Computed values

uncovered InAs(110) surface, reaction H2O → OH* + H* (dissociative adsorption), 1.57 nm² slab cell; r2SCAN+rVV10; d(H–As) at the TS (bond formed): 1.65 Å; d(O–In) at the TS (bond formed): 2.08 Å; TS bond length of the H–O bond that is cleaved: 1.56 Å; lower bound on ν‡ (imaginary mode, absolute value): 492 cm⁻¹